{"compound": "clean (0001) surface of ruthenium in comparison with amorphous HfO₂ bearing 6.7 OH per square nanometer", "system": "initial uptake of HfCl4 after the inhibitor pentanenitrile (100 Pa; a layer with a one-molecule gap in each cell wherever it stays), under 10 Pa of precursor", "method": "transition-state theory on r²SCAN+rVV10 (no better than guessing on published processes)", "remark": "this method missed its lab check on sticking probabilities; first steps on ideal surfaces, not a film's selectivity; one patch of a glass that a learned potential made; this approach missed its lab check on selectivity; uptake on HfO2 may be too high; uptake on Ru(0001) may be too high", "orders of magnitude by which uptake on Ru(0001) is faster than on HfO₂ at 150 °C": 0.0, "orders of magnitude by which uptake on Ru(0001) is faster than on HfO₂ at 250 °C": 0.0, "orders of magnitude by which uptake on Ru(0001) is faster than on HfO₂ at 350 °C": 0.0}